Simulation summary

Formula, Symmetry, Theory, Result
Sc2RuN2O2, P-6m2, PBEsol, calculated density 5.153 g/cm3; mean NN distance 2.067 Å; lattice parameter a 3.182 Å; unit-cell parameter c 9.226 Å; ⟨d⟩ from the Ru site to its 3 NNs 1.837 Å
LiYTe2, R-3m, PBEsol, calculated density 5.302 g/cm3; mean NN distance 3.003 Å; lattice parameter a 4.276 Å; unit-cell parameter c 20.83 Å; ⟨d⟩ from the Y site to its 6 NNs 3.049 Å
PSN, P4/mmm, PBEsol, calculated density 8.100 g/cm3; mean NN distance 2.136 Å; lattice parameter a 4.042 Å; unit-cell parameter c 8.133 Å; ⟨d⟩ from the Pb site to its 4 NNs 2.705 Å
NbSeTe, R3m, PBE+D3(BJ), calculated density 7.173 g/cm3; mean NN distance 2.655 Å; lattice parameter a 3.516 Å; unit-cell parameter c 19.43 Å; ⟨d⟩ from the Nb site to its 6 NNs 2.689 Å